DFT results

Ti3CoN (space group Cmcm)
functional: r2SCAN
total magnetic moment per atom: 0.00 μB per atom

Np3PbK4O12 (space group Im-3m)
functional: r2SCAN
total magnetic moment per atom: 0.00 μB per atom

Sc3FeRu2 (space group P4/mmm)
functional: r2SCAN
total magnetic moment per atom: 0.00 μB per atom

RhAgIO6 (space group P-31c)
functional: r2SCAN
total magnetic moment per atom: 0.11 μB per atom

InNi15Mn4 (space group P4/mmm)
functional: r2SCAN
total magnetic moment per atom: 1.16 μB per atom

Ti3MnCo2 (space group P4/mmm)
functional: r2SCAN
total magnetic moment per atom: 0.19 μB per atom

Cu2Mg3P3O12 (space group C2/c)
functional: r2SCAN
total magnetic moment per atom: 0.00 μB per atom

Li3Co3(PO4)4 (space group P1)
functional: r2SCAN+U
total magnetic moment per atom: 0.08 μB per atom

FeTlCs2O4 (space group I-4)
functional: r2SCAN+U
total magnetic moment per atom: 0.00 μB per atom

Mn10HfSi2 (space group Cmcm)
functional: r2SCAN
total magnetic moment per atom: 0.32 μB per atom

AgTiO3 (space group P-1)
functional: r2SCAN
total magnetic moment per atom: 0.00 μB per atom

NaFe2I2Br6 (space group P-1)
functional: r2SCAN+U+rVV10
total magnetic moment per atom: 0.00 μB per atom